When Ni3IrCo5 (#157) is calculated with LDA, the net magnetic moment μ is 1.03 Bohr magnetons per atom.

We ran LDA on TiLa2Te (#166) (on the lattice of La2IrTe) and found that its net magnetic moment μ is 0.39 Bohr magnetons per atom.

We ran MS2 on Cd3Ir2Fe (#123) (remark: not the ground state) and found that its net magnetic moment μ is 0.52 Bohr magnetons per atom.

We ran WC on AlRuBiLaO6 (#146) and found that its net magnetic moment μ is 0.10 Bohr magnetons per atom.

We ran HSE06 on Nb2Rh2BiSb (P-4m2) and found that its net magnetic moment μ is 0.33 Bohr magnetons per atom.

When TaFeO4 (#119) is calculated with PBEsol+U, the net magnetic moment μ is 0.00 Bohr magnetons per atom.

We ran SCAN on RhRuMnHf (#216) and found that its net magnetic moment μ is 1.10 Bohr magnetons per atom.

When MgCdMn4Te6 (P3m1) (on the lattice of MgCdZn4Te6) is calculated with MS2, the net magnetic moment μ is 1.67 Bohr magnetons per atom.

When Na2InRhCl6 (R3) is calculated with mBEEF, the net magnetic moment μ is 0.20 Bohr magnetons per atom.

We ran r²SCAN on V2CuO6 (#2) (-0.5% uniaxial strain along [001]) and found that its net magnetic moment μ is 0.11 Bohr magnetons per atom.

We ran r²SCAN on HgMn4SeTe4 (#82) (on the lattice of Cd4HgSeTe4) and found that its net magnetic moment μ is 2.00 Bohr magnetons per atom.

When Au2CrInO4 (C2/m) is calculated with r²SCAN (remark: not the ground state), the net magnetic moment μ is 0.00 Bohr magnetons per atom.